Computed values

| compound | symmetry | system | functional | calculated band gap [eV] | observed |
|---|---|---|---|---|---|
| gallium(III) phosphide | P42/mnm, #136 | (100) surface, t_film = 13.3 Å | HSE12s | 2.15 | GaP (F-43m): band gap = 2.25 eV (p-type) |
| PdAuCu2In4Sn8 | C2/m, #12 | - | MS-B86bl | 0.00 | - |
| dicerium trisulfide | Pnma, #62 | - | DFT (r2SCAN) | 0.00 | Ce2S3 (phase not stated): band gap = 2.0 eV |
| Tl2HgSe2 | Pbam | - | PBEsol+D3 | 0.54 | - |
| Cd2ZnSeTe2 | Cmc21, #36 | (100) surface, t_film = 6.6 Å | sX-LDA | 2.20 | - |
| NiAl12 | Im-3 | - | HSE12s | 0.00 | - |
| Ti3Ir2CuGaAl2 | Amm2, #38 | (010) surface, t_film = 6.2 Å | hybrid DFT (HSE06) | 0.00 | - |
| Zr3Ta2C5 | - | slab model of the (100) surface, ~14 Å thick ({211} of the parent cubic lattice), outermost Ta replaced by Mo | HISS | 0.00 | - |
| SrMgAg | - | (100) film, about 9 Å thick (on the ordered crystal's own axes) | HSE12+SOC | 0.00 | - |
| YPTe | P21/m | - | HSEsol | 0.00 | - |
| Hf2S | P63/mmc | (10-11) surface, 5.6 Å film | DFT-PBEsol | 0.00 | - |
| HfZn2Ga2 | Cmcm, #63 | (001) surface, t_film = 7.7 Å | DFT (r2SCAN) | 0.00 | - |
| K2PdZnCdCl8 | Cm, #8 | - | B1WC | 3.02 | - |
| NiSn2 | Pnma | (010) surface, 6.0 Å film | hybrid DFT (HSE06) | 0.00 | - |
| In3N2P | Imm2, #44 | (100) surface, t_film = 3.7 Å | HISS | 2.71 | - |
| MgHfIr2 | Fm-3m, #225 | (110) surface, t_film = 8.9 Å | MS1 | 0.00 | - |
| ZrNi2Cu | I4/mmm, #139 | (100) surface, t_film = 5.7 Å | HSE03+SOC | 0.00 | - |
| RbNaMgCdBi2 | Pmm2, #25 | - | DFT-PBEsol | 0.00 | - |
| BeZnTe2 | Cm, #8 | (010) surface, t_film = 4.1 Å | HISS | 3.69 | - |
| K2Pd3Te4 | Fmmm, #69 | - | HSEsol | 0.79 | - |
| PtPd5 | C2/m | (010) surface, 4.1 Å film | optB86b-vdW | 0.00 | - |
| Nb2Sn3S7Se3 | Cm, #8 | - | HISS | 0.41 | - |
| Ag2AlF5 | I4mm, #107 | - | hybrid DFT (HSE06) | 3.24 | - |
| Hf3Ti2S5Se5 | Cm, #8 | - | HSE12 | 0.95 | - |